Computed values

* hexagonal Ba<sub>2</sub>CuAgP<sub>2</sub> in P-6m2: r²SCAN+rVV10 Ag–P nearest-neighbor distance 2.51 Å, Cu–P nearest-neighbor distance 2.51 Å, Ba–Cu nearest-neighbor distance 3.35 Å
* La4IrAsTe2 in P2/m: r²SCAN+rVV10 La–Ir nearest-neighbor distance 2.79 Å, La–As nearest-neighbor distance 3.01 Å, La–Te nearest-neighbor distance 3.24 Å
* monoclinic PuOF<sub>2</sub> in C2/c: r²SCAN+U Pu–O nearest-neighbor distance 2.22 Å, Pu–F nearest-neighbor distance 2.24 Å
* monoclinic CaAc<sub>2</sub>NpO<sub>6</sub> in P2<sub>1</sub>/c: r²SCAN+U Np–O nearest-neighbor distance 2.23 Å, Ca–O nearest-neighbor distance 2.34 Å, Ac–O nearest-neighbor distance 2.47 Å
* cubic AgPd<sub>4</sub>Te<sub>8</sub> in F-43m: r²SCAN+rVV10 Pd–Te nearest-neighbor distance 2.68 Å, Ag–Te nearest-neighbor distance 2.70 Å
* tetragonal RbPaV<sub>2</sub>O<sub>7</sub> in P4/mmm: DFT-r2SCAN V–O nearest-neighbor distance 1.64 Å, Pa–O nearest-neighbor distance 2.44 Å, Rb–O nearest-neighbor distance 3.04 Å
* tetragonal MgCuAg in P4/nmm: DFT-r2SCAN Cu–Cu nearest-neighbor distance 2.48 Å, Mg–Cu nearest-neighbor distance 2.71 Å, Mg–Ag nearest-neighbor distance 2.85 Å
* monoclinic Hf<sub>2</sub>V<sub>4</sub>Ga<sub>3</sub>C<sub>3</sub> in C2/c: DFT-r2SCAN V–C nearest-neighbor distance 2.00 Å, Hf–C nearest-neighbor distance 2.27 Å, Ga–Ga nearest-neighbor distance 2.64 Å
* orthorhombic KGdF<sub>4</sub> in Pnma: DFT-r2SCAN Gd–F nearest-neighbor distance 2.24 Å, K–F nearest-neighbor distance 2.58 Å
* triclinic BaCu<sub>2</sub>Te<sub>2</sub>Se<sub>6</sub> in P-1: r²SCAN+rVV10 Cu–Se nearest-neighbor distance 2.30 Å, Te–Se nearest-neighbor distance 2.57 Å, Ba–Se nearest-neighbor distance 3.22 Å
* C5H9N2NaO6 in P-1: r²SCAN+rVV10 O–H nearest-neighbor distance 0.97 Å, C–H nearest-neighbor distance 1.08 Å, O–N nearest-neighbor distance 1.23 Å, C–O nearest-neighbor distance 1.27 Å, C–N nearest-neighbor distance 1.32 Å, C–C nearest-neighbor distance 1.37 Å
* orthorhombic NaCaPt<sub>2</sub>P<sub>2</sub> in Pmc2<sub>1</sub>: DFT-r2SCAN Pt–P nearest-neighbor distance 2.24 Å, Na–P nearest-neighbor distance 3.00 Å, Ca–P nearest-neighbor distance 3.02 Å